Simulation summary

Task: estimate the SevenNet-l3i5 (machine-learned potential) result for Ag2 Au1 Cl3 (P-3m1).
Answer: volume 22.0 Å³/atom

Task: estimate the r2SCAN result for Al4 As3 B4 N5 (P3m1) (remark: doubtful: it includes the strain energy of another functional's geometry).
Answer: energy of formation -0.43 eV/atom